First-principles data

ωB97M-V//PBE0-D3(BJ) gives gaseous Mo(CO)5(N2) a spin multiplicity of the ground state of 1.
transition-state theory on rev-vdW-DF2//r2SCAN+rVV10 predicts that tricarbonyl(trimethylenemethane)ruthenium adsorbed on a full inhibitor layer of trimethoxy(propyl)silane (bound by Si(nPr)(OMe)3 → SiC5H13O2* + CH2O* + ½ H2; 2.0 per nm²), less one molecule per cell, on bare Mo(110) (1.54 nm² cell) (remark: not checked against measurements; the adsorbed molecule has taken so much charge that it has all but reacted; with estimated vibrations) has an activation energy for molecular desorption from the Arrhenius equation at 250 °C of 5.05 eV, a log10[k_des,mol (s⁻¹)] at 150 °C of -40.3, a log10[k_des,mol (s⁻¹)] at 250 °C of -28.8 and a log10[k_des,mol (s⁻¹)] at 350 °C of -21.0.
DFT-r2SCAN predicts that oxygen vacancy with incorporated hydrogen near the interface between amorphous Al₂O₃ and the amorphous InGaZn₄O₇ beneath it (0.4 Å into the a-Al₂O₃ from interface 2) (remark: one site in one model; a nearby site is lower; a lower state of another sort isn't counted; includes a wider rearrangement of the stack; an unsure charge correction; a lower structure may be missing; the passivant doesn't stay bonded at the defect; not checked against measurements) has a passivation energy with respect to molecular H₂ for E_F at midgap of amorphous InGaZn₄O₇ (exothermic < 0) of -1.98 eV.
optB88-vdW//r2SCAN+rVV10 predicts that the reaction HfCp(NMe2)3 → Hf(C5H5)(NMe2)2* + NMe2* (HfCp(NMe2)3 = (cyclopentadienyl)tris(dimethylamido)hafnium) at a full inhibitor layer of bis(dimethylamino)dimethylsilane (bound by SiMe2(NMe2)2 → SiC4H12N* + C2H6N*; 1.3 per nm²) on bare W(110) (1.48 nm² cell) (remark: not checked against measurements; the inhibitors move aside, over an unknown barrier) has a final-state energy with products adsorbed, relative to reactants at infinite separation of 1.11 eV.
DFT-HSE06 predicts that W-site B (BW) in 2H-WSe₂ in P6₃/mmc, no. 194 has a nearest-neighbor B-Se distance (charge state 0) of 2.03 Å, a B dopant offset from the lattice site at q = 0 of 0.90 Å, a nearest-neighbor B-Se distance (charge state -1) of 2.04 Å, a B dopant offset from the lattice site at q = -1 of 0.87 Å, a nearest-neighbor B-Se distance (charge state -2) of 2.02 Å and a B dopant offset from the lattice site at q = -2 of 0.84 Å.
LAK + Boltzmann transport with a constant mean free path gives LaCuSn in P6₃/mmc, no. 194 (r2SCAN-optimized geometry) (remark: the same calculation in r2SCAN missed its lab check; the mean Hall coefficient's sign depends on the scattering that is assumed; so anisotropic that a polycrystal's value can lie far from the mean) a low-field ordinary Hall constant at 295 K for a field applied along the a direction (positive if hole-like) of -6.65 ×10⁻¹⁰ m³/C, a normal Hall coefficient at 295 K in a weak magnetic field parallel to c (negative for n-type conduction) of -2.07 ×10⁻¹⁰ m³/C and an ordinary R_H at 295 K (low-field limit, directional average, negative if electron-like) of -5.12 ×10⁻¹⁰ m³/C.
r2SCAN+rVV10 predicts that a C atom (bonded to 3 H and Si, and to Ta of the surface) of intact adsorbed SiMe2(NMe2)2 on bare, distorted (100) surface of cubic TaN (adsorbate coverage of 0.65 per nm²) (remark: the thin slab distorts; the surface is metastable, as it has a lower form; partly dissociated, with a bond stretched by over 18%) has a shortest C-H bond distance of 1.09 Å, a maximum C–H bond length of 1.10 Å, a bonded C–Si distance of 1.90 Å, a C(adsorbate)-Ta(surface) bond distance of 2.81 Å and a z coordinate relative to the highest non-hydrogen atom of the slab without adsorbate of 2.1 Å.
DFT-PBEsol gives a vacant Al site on the Al–Cu-terminated (100) surface of the C2/m phase of CuAl (lowest-energy termination of the ideal cut, indices refer to the β = 125° cell) (remark: the same calculation in r2SCAN missed its lab check on pure metals' adatoms; its lowest form is Al vacancy plus Cu vacancy plus Cu adatom; this ideal face wouldn't be stable in equilibrium) a migration barrier across [01̄0] relative to the lowest metastable state on the path of 1.51 eV and an energy of the saddle point for diffusion perpendicular to [01̄0] with respect to the unreconstructed defect of 1.50 eV.
PBE0-D3(BJ) predicts that the gas-phase reaction Sb(NHtBu)3 → Sb(NH2)(NHtBu)2 + Me2C=CH2 has a magnitude of the imaginary vibrational frequency at the first-order saddle point of 913 cm^-1, an internuclear distance of the partially broken C-H bond in the activated complex of 1.714 Å, an internuclear distance of the partially broken N-C bond in the activated complex of 1.574 Å and a R_TS(N-H) for bond formation of 1.129 Å.
DFT-r2SCAN gives a Zn atom (bonded to 4 O; 2.90 Å from the defect) at interstitial H (charge -1; as a hydroxyl; nearest metals In at 2.5 Å, Ga at 2.6 Å, In at 2.8 Å, In at 2.8 Å and Zn at 2.9 Å) in amorphous InGaZnO4 of low density (5.53 g/cm³) (remark: such values missed their lab check; a learned potential made the glass; it may ionize in a larger cell; metals trap two of the electrons, and in HSE06 such forms are almost never as stable as charge +1) an electric quadrupole interaction constant C_Q(⁶⁷Zn) of 28.2 MHz and an electric field gradient asymmetry parameter of 0.16.
DFT-HSE06 predicts that an O vacancy near the interface of Al2O3 on Al0.25Ga0.75N(0001) (2.7 Å into the amorphous Al2O3 from interface 1, the Ga face, (0001), of Al0.25Ga0.75N against Al2O3, at a site bonded to 4 Al) (remark: one site in one model; a metastable level; includes a wider rearrangement of the stack; this method missed its lab check; includes rebonding) has an E_T,vert(0→+1) − E_V(Al₀.₂₅Ga₀.₇₅N) of 0.86 eV, an E_relax after vertical transition (0 → +1) of 1.69 eV and a 1D configuration coordinate offset ΔQ, charge states +1/0 of 16.3 amu^½ Å.
a collision-limit estimate on PBE0-D3(BJ) predicts that the gas-phase reaction Ti(NMe2)3(OSiMe3) → Ti(NMe2)3 + OSiMe3 (remark: not checked against measurements) has a log10 of an upper bound on the high-pressure rate constant in s⁻¹ at 200 °C of -35.9, a log10 of an upper bound on the high-pressure rate constant in s⁻¹ at 300 °C of -26.2 and a log10 of an upper bound on the high-pressure rate constant in s⁻¹ at 400 °C of -19.4.
r2SCAN+rVV10 gives a surface O atom (bonded to Si, and to Si of the adsorbate; 0.4 Å below the adsorbate-free surface's top heavy atom) beside the adsorbed product of the step O-SiH(NMe2)2* + H2O → O-SiH(NMe2)(OH)* + HNMe2 (earlier: SiH(NMe2)3 binds at O-H and loses NMe2 as HNMe2) on amorphous SiO₂ surface at a coverage of 4.1 OH per nm² (adsorbate coverage of 0.69 per nm²) (remark: one small patch, and a learned potential made the glass; the surface is metastable, as it has a lower form; the product may have lower forms) a bonded O–Si distance of 1.61 Å and an interatomic distance of the O-Si bond (substrate to adsorbate) of 1.64 Å.
HSE06-D3(BJ)//r2SCAN+rVV10 gives the reaction Hf(acac)* + F* + Hacac(g) → Hf(acac)2* + HF(g) at a top Hf atom (originally bonded to already come out onto the surface, 6.3 Å from its site, and has 6 F) on fluorinated monoclinic HfO2(-111), with 18.3 F per nm² (in a rebuilt form of the surface, 1.31 nm² cell) (remark: not checked against measurements; the surface has many rebuilt forms, and lower ones may exist; the surface is metastable, as it has a lower form) a reaction energy for uptake of the ligand of -0.82 eV.
HSE06//r2SCAN+rVV10 predicts that the reaction N(surface) + 3/2 F2(g) → 3 F(surface) + 1/2 N2(g) on rearranged form of amorphous Si3N4 with F and NH, after replacing 0.9 N per nm² by 3 F each (A = 1.16 nm² per surface cell) (remark: not checked against measurements; its edge-sharing tetrahedra may be unusually reactive; one patch of a glass that a learned potential made) has an integral reaction energy at this coverage, averaged from zero coverage of -11.85 eV.
DFT-r2SCAN predicts that 1/3[11̄00](0001) slip in Ru in P6₃/mmc, no. 194 (stretched by 3% perpendicular to the plane, with the work term for that constant stress included) has a slip vector magnitude of 1.561 Å.
ωB97M-V//r2SCAN+rVV10 gives the reaction Hf(NMe2)2* + F* + HNMe2(g) → Hf(NMe2)3* + HF(g) at a top Hf atom (originally bonded to 5 F and 1 O) on amorphous HfO2 with 6.7 F per nm² (1.19 nm² cell) (remark: not checked against measurements; one patch of a glass that a learned potential made; the surface is metastable, as it has a lower form) a reaction energy for uptake of the ligand of 1.30 eV.
DFT-r2SCAN predicts that an In atom (neighbours O at 2.10, 2.10, 2.27 and 2.32 Å; nearest metal Zn at 2.84 Å; 1.92 Å from the defect) with the most spin in its sphere at an O vacancy (charge +1; the missing O was bonded to 1 In and 3 Zn; nearest metals Zn at 1.9 Å, In at 1.9 Å, Zn at 2.3 Å, Zn at 2.5 Å and Zn at 3.5 Å) in amorphous In-Ga-Zn oxide (In:Ga:Zn = 1:1:2) (remark: not checked against measurements; a learned potential made the glass; this method's Ga and In couplings were 30 to 70% too small in two measured radicals; the isotropic part lacks core polarization; this form is never the stable one in HSE06) has a Fermi contact term for ¹¹⁵In of 3289 MHz, a principal ¹¹⁵In hyperfine coupling constant of least magnitude of 3209 MHz, a ¹¹⁵In hyperfine interaction along the principal axis of second-strongest coupling of 3211 MHz and a ¹¹⁵In hyperfine interaction along the principal axis of strongest coupling of 3447 MHz.
transition-state theory on r2SCAN+rVV10 gives the reaction [C4H9S]* + WCl5 → Cl* + [C4H9S]WCl4 at a full inhibitor layer of butanethiol (bound by BuSH → C4H9S* + ½ H2; 5.6 per nm²), less one molecule per cell, on bare TiN(100) (1.78 nm² cell, gas at 10 Pa) (remark: not checked against measurements; in the adsorbed product the ligand only bridges to the surface; other bonds change too; the reference layer relaxed to a lower form; with estimated vibrations) an Arrhenius activation energy for desorption of the gaseous product at 400 °C of 1.15 eV, a log10 of the prefactor of desorption of the gaseous product in s⁻¹ at 400 °C of 21.3 and a log10 of the rate coefficient for desorption of the gaseous product in s⁻¹ at 400 °C of 12.7.
ωB97X-D3(BJ) predicts that gaseous ZrCl(OH)⁻ (doublet, anion of: chloro(hydroxo)zirconium) has a zero-point energy E_ZP of 0.350 eV.
HISS predicts that H interstitial near the interfaces of Hf₀.₅Zr₀.₅O₂ on SiO₂ on Si(001) (1.4 Å into the amorphous Hf0.5Zr0.5O2 from interface 3, the second interface of SiO2 with Hf0.5Zr0.5O2, bonded to 1 O at charge +1, bonded to 1 Hf + 1 Zr at charge -1) (remark: one site in one model; shallow levels aren't counted) has a thermodynamically stable charge state with the Fermi level at the Si valence band maximum of 1 e and a stable charge state at the Si CBM of -1 e.
DFT-r2SCAN predicts that the C self-interstitial (Cᵢ) in 4H-SiC in P6₃mc, no. 186 (net spin moment: 2 μB for charge 0, 1 μB for charge -1, metastable defect configuration for charge -1) (remark: the spin is unsure; such energies were too low in their lab check) has a vertical photoionization energy for electron emission from charge state -1 of 0.50 eV and a classical (Franck-Condon) emission energy for radiative hole capture at charge -1 of 2.10 eV.
r2SCAN on HSE06 geometries gives As-site F (FAs) in cubic GaAs (charge +1, spin 1/2, about Cs symmetry, nucleus: Ga with 3 As at 2.45 to 2.48 Å, with the most spin) (remark: this charge is never the stable one) a N↑ − N↓ in the atom's Voronoi cell of 0.393 electrons.
PBEsol (partly with r2SCAN force constants) + T-matrix and Boltzmann transport gives Al-site Mo (MoAl) in alpha-Al₂O₃ (defect charge +3, conc. 1E20 cm-3, w/o free-carrier scattering, directional avg.) (remark: the same calculation in r2SCAN missed its lab check on dopants that give free carriers; the defect's scattering is probably a little low; may not be converged in the phonon mesh) a lattice thermal conductivity κ_L at room temperature including only the force-constant perturbation of the defect of 28.1 W m⁻¹ K⁻¹.
DFT-r2SCAN gives a free-standing 0.49 nm thick (100) film of Ni2Si in Pnma (12 atomic layers, both faces Ni-terminated and cut 0.63 Å above the next Ni layer, 300 K, current along [001]) (remark: not checked against measurements) a ballistic-limit G/W (chemical potential shift Δμ = -0.2 eV) of 4.95 G₀/nm, a ballistic-limit G/W (chemical potential shift Δμ = -0.1 eV) of 4.45 G₀/nm, a ballistic-limit G/W (chemical potential shift Δμ = +0.1 eV) of 4.43 G₀/nm and a ballistic-limit G/W (chemical potential shift Δμ = +0.2 eV) of 4.27 G₀/nm.
transition-state theory on optB88-vdW//r2SCAN+rVV10 (no better than guessing on published processes) gives the initial uptake of Mo(CO)6 after the inhibitor butanoic acid (100 Pa; a layer with a one-molecule gap in each cell wherever it stays) on pristine Mo(110) compared with an amorphous Si₃N₄ surface carrying 4.3 NH₂ and 4.3 NH groups per nm² (precursor supplied at 10 Pa) (remark: r2SCAN+rVV10 missed its lab check on sticking probabilities; first steps on ideal surfaces, not a film's selectivity; one patch of a glass that a learned potential made; the limits are for a further step that takes 1 s or no time; the slab has a lower form; this approach missed its lab check on selectivity; uptake on Mo(110) is rough) a lower limit of log10 of the uptake-rate ratio Mo(110)/Si₃N₄ at 150 °C of 5.6 and a log10(uptake rate on Mo(110) / uptake rate on Si₃N₄) at 150 °C, upper limit of 10.6.
HISS gives an Si2=N• dangling bond near the Si₃N₄/polar GaN interfaces (3.4 Å into amorphous Si₃N₄ from interface 2 (N face, (0001̄), of GaN)) (remark: one site in one model; shallow levels aren't counted; the defect moves or rebonds away from this site) a preferred charge state in the p-type limit (Fermi level at the GaN VBM) of 1 e and a thermodynamically stable charge state at E_F = E_CBM in GaN of -1 e.
DFT-r2SCAN gives a V_O filled by one H in amorphous In-Zn-O, In:Zn = 1:3 (total charge +1, r(H–Zn) = 1.74 Å, r(H–In) = 1.86 Å, r(H···O) = 2.63 Å to the nearest O) (remark: a learned potential made the glass; this method's wavenumbers just missed their lab check) a wavenumber of the stiffest harmonic H mode of 1522 cm^-1 and a Q_B(H) of -0.44 e.
RPBE on rescaled r2SCAN geometries gives interstitial P in NiSi in Pnma (P takes a site of Ni and pushes that atom out, under 1 bar of P2, if no compound forms) (remark: not checked against measurements) a log₁₀ c_eq (dissolved P atoms per host atom, T = 100 °C) of -30.8, a log₁₀ c_eq (dissolved P atoms per host atom, T = 400 °C) of -19.3 and a log₁₀ c_eq (dissolved P atoms per host atom, T = 800 °C) of -13.9.
DFT-PBEsol gives wurtzite AlN alloyed with Ca and Hf at 8.33% and 8.33% of the cation sites, respectively ((0001) film, -3% epitaxial strain, one Al₄₀Ca₄Hf₄N₄₈ SQS supercell, single-domain state) (remark: not checked against measurements) an elastic constant C11 of 343 GPa, an elastic constant C12 of 164 GPa, an elastic constant C13 of 122 GPa, an elastic constant C33 of 339 GPa and an elastic constant C44 of 76 GPa.
r2SCAN+rVV10 with PBEsol's Born charges and ε∞ gives Ge-substituted perovskite CaTiO₃ (1 Ge on Ti sites per 8 formula units) (SG P1̄, relaxed to stress = 0, a_pc ≤ b_pc ≤ c_pc, 1 domain, 0 K, const. strain) (remark: this method missed its lab check; r2SCAN+rVV10 overestimates undoped CaTiO3's permittivity) a large-signal ε_r (E ∥ c, ±1 MV/cm) of 134, a c-axis induced polarization at E = 1 MV/cm of 11.78 μC cm⁻² and a dielectric energy density at an applied field of 1 MV/cm in the c direction of 4.81 J/cm³.
r2SCAN + SOC + Boltzmann transport with a constant mean free path predicts that B2 YAg (r2SCAN-optimized geometry) (remark: the same calculation in r2SCAN missed its lab check) has an apparent Hall density at T = 295 K based on the magnitude of the average R_H of 5.49 ×10²² cm⁻³ and a Hall mobility per nm of mean free path at 295 K of 0.900 cm² V⁻¹ s⁻¹.